Nb2CrCN2 in #71, biaxially strained by +3.6% in the (001) plane by PBE → total magnetic moment per atom 0.40 μB per atom
iron monosilicide in #198, using the RuSi cell parameters by PBE → total magnetic moment per atom 0.53 μB per atom; vs observed: unstrained FeSi (phase not stated): saturation moment per atom = 0.1 μB (5 K, disordered alloy, per Fe atom, magnetisation measurements)
L12 MnNi3 by PW91 → total magnetic moment per atom 1.12 μB per atom; vs observed: saturation moment per atom = 1.02 μB (Cu3Au type (L1_2))
MnCdTe2 in #8, biaxially strained by -1.5% in the (001) plane by PBEsol0 → total magnetic moment per atom 0.00 μB per atom
GaZnFe6 in #10 by WC → total magnetic moment per atom 1.70 μB per atom
CuSiO3 in Ibam by mBJ → total magnetic moment per atom 0.20 μB per atom
Co3RuSi4 in #146, biaxially strained by +2% in the (0001) plane by PBE → total magnetic moment per atom 0.11 μB per atom
YTiFe4 in F-43m by PBE (remark: doubtful) → total magnetic moment per atom 0.95 μB per atom